At the r2SCAN level, a (110)-oriented surface of Sc₂Ir₅ZnB₂ (P4/mbm) shows an E_vac − EF of 4.2 eV.
At the PBEsol level, a (112)-oriented surface of alpha-diplatinum silicide shows an E_vac − EF of 5.3 eV. Experimentally, Pt2Si (I4/mmm) has a work function of 5.6 eV.
At the r2SCAN level, the (11-1) surface of BaRu3O9 (P21/m) shows an E_vac − EF of 5.8 eV.
According to r2SCAN, a (101)-oriented surface of ScFeB₂ (Pnma) (nonmagnetic calculation) has an E_vac − EF of 2.7 eV.
At the r2SCAN level, a (061)-oriented surface of Zr₂Zn₂Al (Cmmm) shows an E_vac − EF of 4.0 eV.
At the r2SCAN level, the (11-20) surface of Nb5Ge3B (P63/mcm) shows an E_vac − EF of 4.5 eV.
At the r2SCAN level, a (021)-oriented surface of Ba₂Au₃Pb₅ (Ibam) shows an E_vac − EF of 3.5 eV.
At the r2SCAN level, the (311) surface of Fe3Ge (Fm-3m) shows an E_vac − EF of 4.4 eV.
At the r2SCAN level, a (112)-oriented surface of NbIrGe (Pnma) shows an E_vac − EF of 4.7 eV.
According to r2SCAN, a (310)-oriented surface of Sc₃ZrN₃ (I4̄3m) has an E_vac − EF of 2.7 eV.
According to r2SCAN, the (110) surface of fcc Ca (Fm-3m) has an E_vac − EF of 2.9 eV. When Ca (Fm-3m) is measured, the work function is 2.87 eV (photoelectric).
According to r2SCAN, a (312̄)-oriented surface of Ba₈Au₅ (C2/m) has an E_vac − EF of 2.4 eV.
At the r²SCAN+rVV10 level, a (100)-oriented surface of KRhCd₃ (Imma) shows an E_vac − EF of 3.5 eV.
At the r2SCAN level, a (010)-oriented surface of Sn₇VO₁₆ (Immm) shows an E_vac − EF of 5.6 eV.
According to r²SCAN+rVV10, the (11-22) surface of Pd2BiTe (P-6m2) has an E_vac − EF of 4.5 eV.
According to r2SCAN, a (213)-oriented surface of ZrTi₂Co₃ (P4/mmm) has an E_vac − EF of 3.6 eV.
According to r2SCAN, a (100)-oriented surface of ScNiGe (Pnma) (nonmagnetic calculation) has an E_vac − EF of 2.7 eV.
At the r2SCAN level, the (130) surface of CeMg2Rh (Cmcm) shows an E_vac − EF of 2.7 eV.
At the r²SCAN+rVV10 level, a (101̄4)-oriented surface of Ti₅Sn₂N₃ (R3̄m) shows an E_vac − EF of 3.7 eV.
According to r2SCAN, a (111)-oriented surface of GdRu₂B₂ (Fddd) has an E_vac − EF of 3.4 eV.
At the r²SCAN+D4 level, a (0001)-oriented surface of Ta₂NbS₆ (P3̄1m) shows an E_vac − EF of 5.3 eV.
According to r2SCAN, a (101̄6)-oriented surface of ScNi₂Ga (P6₃/mmc) (nonmagnetic calculation) has an E_vac − EF of 3.7 eV.
According to r2SCAN, the (211) surface of Sc2OsRh (Fm-3m) has an E_vac − EF of 3.6 eV.
At the r2SCAN level, the (001) surface of PuFeAl4 (Pmma) shows an E_vac − EF of 3.2 eV.